* Tl2HgSnTe4 (I-42m): r²SCAN+rVV10 magnetic moment 0.00 μB per atom
* MgZn2-type KAg₂: DFT-r2SCAN magnetic moment 0.00 μB per atom
* beta-NiS: DFT-PBE magnetic moment 0.00 μB per atom
* antiferrodistortive SrTiO₃: DFT-r2SCAN magnetic moment 0.00 μB per atom
* KMgP (P4/nmm): r²SCAN+rVV10 magnetic moment 0.00 μB per atom
* ReAlSi (I4₁/amd): DFT-r2SCAN magnetic moment 0.00 μB per atom
* TbAlCl₆ (R3̄): r²SCAN+rVV10 (remark: 4f moments left out) magnetic moment 0.00 μB per atom
* Ir₂Ga₂B (Immm): DFT-r2SCAN magnetic moment 0.00 μB per atom
* Rb₂Sn₂O₃ (R3̄m): DFT-r2SCAN magnetic moment 0.00 μB per atom
* HoThAl₄ (Immm): DFT-r2SCAN (remark: 4f moments left out) magnetic moment 0.00 μB per atom
* PON (I212121): DFT-r2SCAN magnetic moment 0.00 μB per atom
* Ba₄B₂ON₄ (C2/m): DFT-r2SCAN magnetic moment 0.00 μB per atom
* MgPt3B (P4mm): DFT-r2SCAN magnetic moment 0.00 μB per atom
* Hf4Ge5Sb3 (P4mm): DFT-r2SCAN magnetic moment 0.00 μB per atom
* Sr₃PO₄N (Cc): DFT-r2SCAN magnetic moment 0.00 μB per atom
* Rb₄HfO₄ (P1̄): DFT-r2SCAN magnetic moment 0.00 μB per atom
* SrNdNi₂ (R3m): DFT-r2SCAN (remark: 4f moments left out; the magnetic order is undecided) magnetic moment 0.01 μB per atom
* Sc₂NiGa₈ (P4/mmm): DFT-r2SCAN magnetic moment 0.00 μB per atom
* RbBiCl4 (P2/c): r²SCAN+rVV10 magnetic moment 0.00 μB per atom
* NaHf₄SiSb₂ (I4/mcm): DFT-r2SCAN magnetic moment 0.00 μB per atom
* RhSi (P6₃/mmc): DFT-r2SCAN magnetic moment 0.00 μB per atom
* LaMgI₅ (Cmcm): r²SCAN+rVV10 magnetic moment 0.00 μB per atom
* CsTlF₂ (P4/nmm): r²SCAN+rVV10 magnetic moment 0.00 μB per atom
* Er2Ni2I (Cmmm): DFT-r2SCAN (remark: 4f moments left out) magnetic moment 0.00 μB per atom